DFT results

Task: estimate the r²SCAN+rVV10 result for Mo7RhSe16 (P1, no. 1) (remark: the magnetic order is undecided).
Answer: magnetic moment 0.0 μB per atom

Task: estimate the r²SCAN+rVV10 result for Y2Ag2Zn (Immm) (remark: the magnetic order is undecided).
Answer: magnetic moment 0.1 μB per atom

Task: estimate the r²SCAN+rVV10 result for Bi5Se8 (F-43m, no. 216).
Answer: magnetic moment 0.0 μB per atom

Task: estimate the r²SCAN result for Pt2Mg3Ce (Pmc21, no. 26) (remark: the magnetic order is undecided).
Answer: magnetic moment 0.2 μB per atom

Q: What does r²SCAN give for ReNb2Hf (Immm, no. 71)?
A: The magnetic moment is 0.0 μB per atom.

Task: estimate the r²SCAN+rVV10 result for Al8Cr4Dy (I4/mmm, no. 139) (remark: 4f moments left out).
Answer: magnetic moment 0.0 μB per atom

Q: What does HSE give for VCdO3Cl (Pnma, no. 62)?
A: The magnetic moment is 0.0 μB per atom.

Q: What does r²SCAN give for GaRh4Ge3 (R3, no. 146)?
A: The magnetic moment is 0.0 μB per atom.

Q: What does HSE give for ZnSr2O3 (C2/c, no. 15)?
A: The magnetic moment is 0.0 μB per atom.

Task: estimate the vdW-DF3-opt2 result for Sn3TeS2 (P-3m1, no. 164).
Answer: magnetic moment 0.0 μB per atom

Task: estimate the GGA-PBEsol result for Bi3Sc4Te (Cmmm, no. 65).
Answer: magnetic moment 0.0 μB per atom

Q: What does r²SCAN give for ZnNi2O5 (C2/m, no. 12) (remark: the magnetic order is undecided)?
A: The magnetic moment is 0.2 μB per atom.